DFT results

Within G₀W₀@PBEsol, Mn3Fe4Co8Ni [Pm-3m] (start: PBEsol) is found to have a lifetime of electrons at 2 eV by G0W0 from PBEsol of 3.8 fs, an inelastic mean free path of electrons at 2 eV by G0W0 from PBEsol of 1.0 nm, a lifetime of holes at 2 eV by G0W0 from PBEsol of 3.6 fs, an inelastic mean free path of holes at 2 eV by G0W0 from PBEsol of 0.5 nm, an inelastic mean free path of electrons at 5 eV by G0W0 from PBEsol of 1.1 nm and a ratio of majority to minority electrons' paths at 2 eV by G0W0 from PBEsol of 27.9.